## cubic CrRu<sub>3</sub> (space group Pm-3m)
MACE-MPA-0 (machine-learned potential) results
enthalpy of formation: 0.10 eV/atom

## triclinic C<sub>18</sub>H<sub>4</sub>Cl<sub>4</sub>N<sub>4</sub>S<sub>4</sub> (space group P-1)
HSE06+D3(BJ) results
remark: doubtful: it includes the strain energy of another functional's geometry
enthalpy of formation: 0.07 eV/atom

## tetragonal Sr<sub>4</sub>Al<sub>5</sub>La (space group P4/mmm)
SOGGA results
enthalpy of formation: -0.10 eV/atom

## trigonal Pb<sub>5</sub>SnS<sub>3</sub>Te<sub>3</sub> (space group P3m1)
PBEsol results
enthalpy of formation: -0.43 eV/atom

## monoclinic Zr<sub>2</sub>Nb<sub>2</sub>Si<sub>3</sub> (space group C2/m)
r2SCAN+rVV10 results
enthalpy of formation: -0.52 eV/atom

## tetragonal SiZrTi<sub>2</sub>O<sub>8</sub> (space group P422)
LDA results
remark: doubtful: it includes the strain energy of another functional's geometry
enthalpy of formation: -3.06 eV/atom

## hexagonal CrB (space group P6<sub>3</sub>/mmc)
vdW-DF-cx results
enthalpy of formation: 0.02 eV/atom
lab value: CrB (Cmcm): formation enthalpy -75.31 kJ/mol (298 K)

## trigonal Ag<sub>2</sub>InGaSe<sub>4</sub> (space group P-3m1)
LDA results
remark: doubtful: it includes the strain energy of another functional's geometry
enthalpy of formation: -0.20 eV/atom

## Sc2CuO4 (space group I4/mmm)
r2SCAN results
enthalpy of formation: -2.81 eV/atom

## triclinic ZnCdMnNbO<sub>6</sub> (space group P1), spins ferromagnetic
HSE06 results
remark: doubtful: it includes the strain energy of another functional's geometry
enthalpy of formation: -1.96 eV/atom

## tetragonal Ba<sub>2</sub>Sc<sub>2</sub>O<sub>5</sub> (space group P4/mmm)
PBEsol results
enthalpy of formation: -3.21 eV/atom

## monoclinic YLuCd<sub>2</sub>P<sub>2</sub>O<sub>2</sub> (space group P2/m)
MACE-MPA-0+D3(BJ) (machine-learned potential) results
enthalpy of formation: -1.85 eV/atom